With rev-vdW-DF2, we obtain for the reaction Ir(MeCp)(chd)* → Ir(MeCp)* + chd* on Ir(211) (chd: 1,3-cyclohexadiene) (remark: this method missed its lab check; an adsorbate's ring lies on the surface, and has nearly left its metal; DFT didn't follow the whole path; an earlier saddle may be higher) an activation energy from the adsorbed reactant of 0.53 eV. Calculations on Cl–Si bond cleavage in adsorbed SiCl on Rh(100), leaving Cl* and Si* with RPBE//rev-vdW-DF2 yield an activation energy from the adsorbed reactant of 0.99 eV. Calculations on fluorine loss from adsorbed SiF3I (SiF3I* → SiF2I* + F*) on the Ni/Si-terminated NiSi(010) slab with bulk axes b < a < c with optB88-vdW//rev-vdW-DF2 (remark: the same calculation in rev-vdW-DF2 missed its lab check; the path may rise further; only an estimate, as no saddle converged) yield an activation energy from the adsorbed reactant of 0.27 eV and an apparent activation energy relative to the gas-phase reactant of -0.20 eV. Calculations on the dissociation step *CH2C → *CH2 + *C on the (110) facet of RuAl terminated by both Al and Ru with rev-vdW-DF2 (remark: this method missed its lab check) yield an activation energy from the adsorbed reactant of 1.67 eV. With rev-vdW-DF2, we obtain for the reaction CH3CH2OH* → CH2CH2OH* + H* on Mo(110) precovered with 2.3 (Cp) per nm² (1.75 nm² cell) (remark: this method missed its lab check on clean surfaces' barriers) an activation energy from the adsorbed reactant of 0.81 eV and an Ea,rev (from separately adsorbed products) of 1.17 eV. Calculations on F transfer from adsorbed SiFN(CH3)2 to the Mo/Si-terminated tetragonal MoSi2(110) surface to give SiN(CH3)2* and F* with optB88-vdW//rev-vdW-DF2 (remark: the same calculation in rev-vdW-DF2 missed its lab check) yield an activation energy from the adsorbed reactant of 0.79 eV. Calculations on the reaction Ru(chd)(CO)3* → Ru(chd)(CO)2* + CO* on Ru(10-15) precovered with 5.9 NH per nm² (1.69 nm² cell, chd: 1,3-cyclohexadiene) with optB88-vdW//rev-vdW-DF2 (remark: the same calculation in rev-vdW-DF2 missed its lab check on clean surfaces' barriers; the layer rearranges into a higher form than its reference, and a lower one may exist; an adsorbed state may be short-lived; the search may have missed a lower arrangement of the layer) yield an activation energy from the adsorbed reactant of 0.22 eV. Calculations on cleavage of CH3N* into CH3* + N* on a D0₂₃ ZrAl3(110) slab terminated by Al with rev-vdW-DF2 (remark: this method missed its lab check) yield an activation energy from the adsorbed reactant of 1.66 eV. With rev-vdW-DF2, we obtain for the reaction AlCl3* → AlCl2* + Cl* on Al/Ni-terminated NiAl(110) precovered with 3.0 Me-amd per nm² (1.64 nm² cell, Me-amd: N,N'-dimethylacetamidinate) (remark: this method missed its lab check on clean surfaces' barriers) an activation energy from the adsorbed reactant of 0.15 eV. With RPBE//rev-vdW-DF2, we obtain for SiI3OC(CH3)(CHC(CH3)(O))* → acac* + SiI3* on Co/Si-terminated CoSi2(110) (acac: acetylacetonate) (remark: a lower, chelated state may have been missed; a lower path, on which other bonds change too, may exist; the reactant is unbound in this method, so this means little) an activation energy from the adsorbed reactant of 0.62 eV. Calculations on Cu(acac)2* ⟶ Cu(acac)* + acac* over Al-terminated θ-CuAl2(001) at a precoverage of 1.6 CH3CH(CH2)CH3 nm⁻² (1.83 nm² cell, acac: acetylacetonate) with RPBE//rev-vdW-DF2 (remark: the surface itself rearranges; a bond is so stretched that an adsorbate may be little more than its pieces; the layer rearranges into a lower form than its reference; an adsorbed state may be short-lived; it may split as it lands; counts from the reactant's rearranged layer) yield an activation energy from the adsorbed reactant of 0.05 eV. Calculations on the reaction Al(N(CH3)2)(Cp)* → Al(N(CH3)2)* + (Cp)* on Al-terminated Ni2Al3(10-11) with optB88-vdW//rev-vdW-DF2 (remark: the same calculation in rev-vdW-DF2 missed its lab check) yield an activation energy from the adsorbed reactant of 0.66 eV. Calculations on the reaction Ti(N(CH3)2)3(Cp)* → Ti(cyclo[CCHCHCHCH])(N(CH3)2)3* + H* on Si-terminated C54-TiSi2(111) precovered with 13.2 H per nm² (supercell area of 1.82 nm²) with rev-vdW-DF2 (remark: this method missed its lab check on clean surfaces' barriers; the surface itself rearranges; the layer rearranges into a lower form than its reference; the layer has a lower arrangement that the search missed; counts from the reactant's rearranged layer; the top may be too high, as its layer is in a higher form than the reactant's; the search may have missed a lower arrangement of the layer; may include a further rebuilding of the surface) yield an activation energy from the adsorbed reactant of 1.08 eV.